Computed values

formula  space group  case  functional  remark  E_f [eV per atom]
PbTiTe3  #160  -  SevenNet-l3i5 (machine-learned potential)  doubtful: it includes the strain energy of another functional's geometry  -0.48
Ga3Al4As7  R3m  R3m order with 43% unlike pairs  GGA-PBE  -  -0.42
wurtzite Si0.5Ge0.5  #186  -  RPBE  -  0.06
Si2GeO6  #5  -  GGA-PBEsol  -  -2.48
GeTiO4  F-43m  -  AM05  -  -2.30
TiMoSi4  #38  -  GGA-PBE  doubtful: it includes the strain energy of another functional's geometry  -0.32
MoVC2  #166  -  PET-OMat-S (machine-learned potential)  -  -0.20
V3NiSi4  #146  -  GGA-PBE  -  -0.42